{"formula": "IrRh3", "sg": "P4/mmm", "xc": "r²SCAN", "unscreened Drude plasma energy [eV]": 9.20, "smallest eigenvalue of the unscreened plasma frequency tensor [eV]": 8.98, "energy of the lowest-lying plasmon [eV]": 9.02, "LSPR quality factor −ε′/ε″ (λ = 633 nm)": 1.0, "total solar absorptance of an opaque surface [%]": 17, "daylight transmission at 10 nm thickness [%]": 9}